Compound	Space group	System	Theory	Remark	Result
eta-AuSn₄	Ccce, #68	(001) facet, film 9.8 angstroms in thickness	GGA-PBEsol	-	WF 4.39 eV
Nb4Ru5Zn	P4/mmm	(101) surface, 12.3 Å film	HSE	doubtful: it includes the strain energy of another functional's geometry	specific surface energy 2.55 J/m^2
intermetallic VRh₆Ga	P4/mmm, #123	Ag_Rh defect (next to 8 Rh and 4 V), sublattice concentration 1/24	HSE	doubtful: it includes the strain energy of another functional's geometry	ΔE_sub 1.59 eV
LaYCrN4	P21/m	(110) surface, 7.6 Å film	OFR2	doubtful: it includes the strain energy of another functional's geometry	specific surface energy 1.20 J/m^2
palladium gold tin antimonide Pd₃AuSn₂Sb₆	R-3, #148	(0001) facet, film 3.8 angstroms in thickness	N12	doubtful: it includes the strain energy of another functional's geometry	specific surface energy 0.33 J/m^2
BaZn2Sb2	P4/nmm	(100) surface, 10.1 Å film	HSE	-	DOS near E_F (about ±0.2 eV) 0.251 states/eV per atom
Ba₄SnGeBi₄	Cm, #8	-	GGA-PBEsol	-	mean atomic volume 37.1 Å³ per atom
strontium platinum germanide SrPtGe	P2₁3, #198	(001) facet, film 9.9 angstroms in thickness	HSE	-	WF 3.28 eV
intermetallic Mg₂Y₂Cu	Ibam, #72	(100) facet, film 12.7 angstroms in thickness	PET-OMat-S (machine-learned potential)	-	specific surface energy 1.05 J/m^2
alpha-dimagnesium tricarbide	-	(001) facet, film 7.4 angstroms in thickness	HISS	-	calculated E_g 2.09 eV
intermetallic CaMg₅Ag₂	Immm, #71	(010) facet, film 13.0 angstroms in thickness	GGA-PBEsol	-	WF 3.36 eV
Ag2CdGeS4	Pmn21	Ga substituting for Ag, 1 in 8	GGA-PBEsol	-	ΔE_sub 0.45 eV